Formula; Space group; System; Method; Remark; Result
gas-phase dissociative ionization e⁻ + GaMe(OtBu) → GaMe⁺ + OtBu + 2 e⁻; -; -; r2SCAN-D4//ωB97X-D3(BJ); not checked against measurements; thermochemical threshold energy at 0 K 10.19 eV
gas-phase reaction [InH2Me]2 → 2 InH2Me; -; -; CCSD(T)//PBE0-D3(BJ); not checked against measurements; dissociation enthalpy at 298 K 99.0 kJ/mol
isolated Ar⁰–Ag⁰ atom pair; -; zero of energy at infinitely separated atoms, lowest electronic state obtained; scalar-relativistic CCSD(T); not checked against measurements; "interaction energy (0.7 Å apart) 532.4 eV; interaction energy (0.8 Å apart) 315.4 eV; interaction energy (0.9 Å apart) 192.7 eV; interaction energy (1 Å apart) 122.4 eV; interaction energy (1.1 Å apart) 80.31 eV; interaction energy (1.2 Å apart) 53.66 eV"
isolated S⁰–Os⁰ atom pair; -; lowest-lying state found, central collision (b = 0), energy in the centre-of-mass frame; scalar-relativistic ωB97M-V; not checked against measurements; "distance of closest approach (at 300 eV) 0.820 Å; distance of closest approach (at 1000 eV) 0.586 Å; distance of closest approach (at 3000 eV) 0.4139 Å"
underdense amorphous InGaZnO4 of density 5.53 g/cm³; -; "O atom (of a hydroxyl; neighbours Ga at 2.05 Å (which has 4 O), In at 2.30 Å (6 O), In at 2.39 Å (5 O); H at 0.987 Å; 0.99 Å from the defect) at an O vacancy holding two H (charge +2; as one H on metal and a hydroxyl; the missing O was bonded to 2 In, 1 Ga and 1 Zn; nearest metals Ga at 1.7 Å, Zn at 2.0 Å, In at 2.6 Å, In at 2.9 Å and Ga at 3.1 Å)"; LAK on r2SCAN geometries; "such values missed their lab check; a learned potential made the glass"; "quadrupole coupling C_Q of ¹⁷O -5.72 MHz; field-gradient asymmetry η 0.25"
SiO2 on the polar faces of 4H-SiC (model 2); -; "Si atom (bonded to 4 C at 1.83 to 2.01 Å; 0.8 Å into the 4H-SiC from the interface at the Si face (0001) of 4H-SiC) in a stack"; PBEsol ΔSCF on HSE06 geometries; "atoms' shifts narrowly missed their lab check; one small model of the interface; the frozen core made Si's shifts 12% too large in test molecules"; "core-level Si 2p binding-energy shift (relative to the mean line inside the 4H-SiC) 0.00 eV; initial-state part of the Si 2p shift (relative to the mean line inside the 4H-SiC) -0.02 eV; final-state (screening) part of the Si 2p shift (relative to the mean line inside the 4H-SiC) 0.02 eV"
Si (elemental silicon); Fd-3m, cubic; ordered Sn-for-Si substitution (1 per 16 Si sites), neutral Si15Sn supercell, space group F-43m, uniaxial tension along [111], all other stress components relaxed; r2SCAN; -; "transverse strain (along [1-10], at 1% tensile strain) -0.2 %; transverse strain (along [1-10], at 2.5% tensile strain) -0.4 %; transverse strain (along [1-10], at 5% tensile strain) -0.7 %; transverse strain (along [1-10], at 7.5% tensile strain) -1.0 %; transverse strain (along [1-10], at 10% tensile strain) -1.3 %; transverse strain (along [1-10], at 12.5% tensile strain) -1.5 %"
B_i at the Σ3 (111)[1-10] STGB in CsCl-type NiAl; -; 1.76 at/nm² of solute; r2SCAN; -; "shortest B-Al distance 2.17 Å; shortest B-Ni distance 2.27 Å; Bader charge of the B solute -1.64 e; expansion normal to the boundary, relative to the clean one 0.11 Å"
amorphous In-Ga-Zn-O (In:Ga:Zn = 2:2:1); -; "O atom (bonded to 1 In, 1 Ga and 1 Zn; 3.85 Å from the defect) at interstitial H (charge +1; as a hydroxyl; nearest metals In at 2.3 Å, In at 2.6 Å, In at 2.7 Å, In at 2.7 Å and Ga at 3.0 Å)"; r2SCAN; "such values missed their lab check; a learned potential made the glass; includes a lasting rearrangement of the glass; the sign means little, as η is near 1"; "quadrupole coupling C_Q of ¹⁷O 2.75 MHz; field-gradient asymmetry η 0.90"
CH3C(C)CC(CH)CH3* fragmentation step giving CH3C(C)CCCH3* + CH* on an Ru(10-11) slab; -; -; harmonic transition-state theory on optB88-vdW//rev-vdW-DF2; the same calculation in rev-vdW-DF2 missed its lab check on barriers; "log10 of the forward rate constant in s⁻¹ (200 °C) 6.3; log10 of the forward rate constant in s⁻¹ (300 °C) 7.5; log10 of the forward rate constant in s⁻¹ (400 °C) 8.3; log10 of the backward rate constant in s⁻¹ (300 °C, per site at unit coverages) 0.0"
free-standing HfO2 slab (parent phase: polar orthorhombic Pca21, orientation: (011), cation layers: 8); -; c-axis polarization, NH-for-O substitution on both sides of the slab (3 per side, cell area 37 Å²); PBEsol on r2SCAN+rVV10 geometries; "not checked against measurements; sensitive to the arrangement of H"; vacuum level at the polarization's positive face minus that at its negative face -1.19 eV
reaction Al(CH3CH(CH2)CH3)I* → AlI* + CH3CH(CH2)CH3* on Al-terminated θ-CuAl2(001); -; -; RPBE//rev-vdW-DF2; this method puts whole depositions too far uphill; reaction energy (each species adsorbed separately) 0.23 eV
N_O defect in a-In-Ga-O (In/Ga = 1/1); -; at an O site originally bonded to Ga at 1.82 Å, In at 2.03 Å, Ga at 2.11 Å, Fermi level at the conduction band minimum, against ½N2 and ½O2; DD-PBE0; "a learned potential made the glass; not checked against measurements, and a related check on crystals missed; one site in one model"; formation energy (charge +1) 5.55 eV
WS2; -; recoiling S atom, 2H polytype, bonded to 3 W, 150-atom cell at 0 K, at r2SCAN+rVV10's lattice, kicked about 3° off the line of one of its bonds, away from that neighbour, 98° from pointing at a bonded neighbour, 133° from the c axis, on a line that passes 0.3 Å from the S atom 4.8 Å ahead, one trajectory after a recoil of 9.95 eV; r2SCAN molecular dynamics; -; "number of vacant S sites left 1; number of vacant W sites left 0.00; number of atoms left out of place (interstitial, shifted or on another element's site) 1; number of atoms that took a like atom's site 0.00; final distance of the struck atom from its site 4.2 Å"
O2/RhAl(110) with mixed Al/Rh termination; -; -; rev-vdW-DF2; some starts fell apart, so it may be short-lived; "zero-point energy change on adsorption 0.03 eV; net Bader charge on the adsorbate -1.43 e; work function change on adsorption (one adsorbate per 1.01 nm²) 0.21 eV; highest harmonic wavenumber of the adsorbate 477 cm-1"
amorphous SiOC (9 at.% C, no H, modeled as Si42C10O64); -; reaction Si-O + H2O → Si-OH + H-O of one molecule with one Si-O bond, at one typical 1.61 Å bond of the attacked SiO4 unit, leaving O shared by 2 Si with a bond angle of 129°, product-state values; r2SCAN+rVV10; "the glass is a bond-switching model; the attacked bond doesn't fully break"; "Bader charge of the attacked Si 3.27 e; Bader charge of the leaving O -1.53 e; Bader charge of the molecule's O -1.45 e; Bader charge of the transferred H 0.69 e"
MoCl4 + CH3Cl abstraction channel of the gas-phase MoCl5 + CH3 reaction; -; -; transition-state theory with Eckart tunneling on r2SCAN-D4//ωB97X-D3(BJ); "not checked against measurements; overstated, as the saddle lies below the reactants"; "log10 of the rate constant in cm³ molecule⁻¹ s⁻¹ (100 °C, high-pressure limit) -15.5; log10 of the rate constant in cm³ molecule⁻¹ s⁻¹ (200 °C, high-pressure limit) -15.2; log10 of the rate constant in cm³ molecule⁻¹ s⁻¹ (300 °C, high-pressure limit) -15.0; log10 of the rate constant in cm³ molecule⁻¹ s⁻¹ (400 °C, high-pressure limit) -14.8"
adsorbate-free Si(001)-(2×1) with one Sn atom immediately below the reaction site; -; reaction BH3(g) → BH2* + H* (dissociative adsorption) at the two atoms of one dimer (bare Si and bare Si), slab model with a 2.36 nm² lateral cell; r2SCAN+rVV10; not checked against measurements; "adsorption energy before reaction (negative if bound) -2.17 eV; reaction energy (from the separated reactants to the product) -2.13 eV"
electron-impact cracking of POF2 gas to POF⁺ + F + 2e⁻; -; -; B2GP-PLYP-D3(BJ)//ωB97X-D3(BJ); not checked against measurements; thermochemical threshold energy at 0 K 15.14 eV
an extra In atom in borosilicate glass with four B to 15 Si; -; charge +2, Fermi level at mid-gap, mean over cells' lowest sites; DD-PBE0 on r2SCAN geometries; "not checked against measurements; the glass is a bond-switching model"; solution energy (against a free In atom) 0.63 eV
adsorbate-free TiN(100) paired with non-crystalline Al2O3 bearing 7.2 OH per square nanometre; -; "initial uptake of bis(cyclopentadienyl)dihydridomolybdenum after the inhibitor aniline (100 Pa; a layer with a one-molecule gap in each cell wherever it stays), precursor pressure of 10 Pa"; transition-state theory on rev-vdW-DF2//r2SCAN+rVV10 (no better than guessing on published processes); "this method missed its lab check on sticking probabilities; first steps on ideal surfaces, not a film's selectivity; one patch of a glass that a learned potential made; the slab has a lower form; this approach missed its lab check on selectivity; uptake on TiN(100) is rough"; "log10 of the uptake rate on TiN(100) over that on Al2O3 (150 °C) -31.2; log10 of the uptake rate on TiN(100) over that on Al2O3 (250 °C) -25.2; log10 of the uptake rate on TiN(100) over that on Al2O3 (350 °C) -21.2"
(0001) surface of β-Si3N4 with NH2 and NH coverages of 6.0 and 6.0 nm⁻²; -; "N atom (in C6H23HfN6Ti; bonded to 2 H and Hf; accepting an H bond from N) of the adsorbed product of the step Hf-N-H* + Ti(NMe2)4 → Hf-N-Ti(NMe2)3* + HNMe2 (earlier: HfCl4 binds at N-H and loses Cl as HCl, then NH3 replaces the grafted group's Cl with NH2, releasing HCl (three times)), surface coverage 0.67 nm⁻²"; PBEsol ΔSCF on r2SCAN+rVV10 geometries; "not checked against measurements; the product may have lower forms"; core-level N 1s binding-energy shift (relative to N bonded to 3 H in gaseous NH3) -4.57 eV
amorphous Ga-Zn-O with Ga:Zn = 1:2; -; O atom (neighbours Ga at 1.89 Å (which has 4 O), Ga at 1.90 Å (5 O), Zn at 2.01 Å (4 O), Zn at 2.45 Å (5 O)), defect-free, melt-quenched sample 1; r2SCAN ΔSCF; "not checked against measurements; a learned potential made the glass"; core-level O 1s binding-energy shift (relative to its element's mean in the defect-free film) 0.00 eV
O-terminated TiN(111) with 1 ML O on the sites of the next N layer and H on 1/3 of the O atoms; -; reaction O-H* + MoOF4 → O-MoOF3* + HF, lateral cell area 0.93 nm², under 10 Pa of gas; transition-state theory on rev-vdW-DF2//r2SCAN+rVV10; "not checked against measurements; with estimated vibrations"; "Arrhenius activation energy of desorption of the gaseous product (250 °C) 0.52 eV; log10 of the rate constant of desorption of the gaseous product in s⁻¹ (250 °C) 11.2"